Calculated properties

With transition-state theory on optB88-vdW//r2SCAN+rVV10, we obtain for MoO2Cl2 adsorbed on a full inhibitor layer of 1,2-ethanedithiol (bound by ethanedithiol + NH2* → C2H5S2* + NH3; 3.4 per nm²) on amorphous Si3N4 surface with 4.3 NH2 nm⁻² and 4.3 NH nm⁻² (supercell area 1.16 nm², p_gas = 10 Pa) (remark: not checked against measurements; one patch of a glass that a learned potential made; the reference layer relaxed to a lower form; the slab has a lower form; with estimated vibrations) a log10 of the equilibrium fractional coverage by the intact molecule, ignoring reactions (400 °C) of -8.9. With transition-state theory on r2SCAN+rVV10, we obtain for (cyclopentadienyl)tris(dimethylamido)hafnium adsorbed on a full inhibitor layer of (dimethylamino)trimethylsilane (bound by SiMe3(NMe2) + H* → SiC3H9* + C2H7N; 2.8 per nm²), less one molecule per cell, on amorphous SiO2 with 4.1 OH per nm² (1.45 nm² cell, gas at 10 Pa) (remark: not checked against measurements; one patch of a glass that a learned potential made; the slab has a lower form; with estimated vibrations) a log10 of the equilibrium fractional coverage by the intact molecule, ignoring reactions (250 °C) of -8.7. Calculations on trimethylaluminium adsorbed on a full inhibitor layer of aniline (bound by aniline + OH* → C6H6N* + H2O; 4.5 per nm²), less one molecule per cell, on non-crystalline Al2O3 with 7.2 surface OH groups per square nanometer (supercell area 1.11 nm², p_gas = 10 Pa) with transition-state theory on optB88-vdW//r2SCAN+rVV10 (remark: not checked against measurements; one patch of a glass that a learned potential made; the slab has a lower form; with estimated vibrations) yield a log10 of the equilibrium fractional coverage by the intact molecule, ignoring reactions (250 °C) of -2.2. With transition-state theory on rev-vdW-DF2//r2SCAN+rVV10, we obtain for tetrakis(dimethylamido)hafnium adsorbed on a full inhibitor layer of (diethylamino)trimethylsilane (bound by SiMe3(NEt2) → SiC7H18N* + ½ H2; 2.0 per nm²) on clean (110) facet of W (supercell area 1.48 nm², p_gas = 10 Pa) (remark: not checked against measurements; its electronic state is in doubt; with estimated vibrations) a log10 of the equilibrium fractional coverage by the intact molecule, ignoring reactions (250 °C) of -9.3. With transition-state theory on r2SCAN+rVV10, we obtain for isopropoxodimethylaluminium adsorbed on a full inhibitor layer of acetic acid (bound by AcOH → C2H3O2* + ½ H2; 7.6 per nm²), less one molecule per cell, on clean (0001) facet of Ru (supercell area 1.57 nm², p_gas = 10 Pa) (remark: not checked against measurements; the inhibitors move aside, over an unknown barrier; with estimated vibrations) a log10 of the equilibrium fractional coverage by the intact molecule, ignoring reactions (250 °C) of -4.1.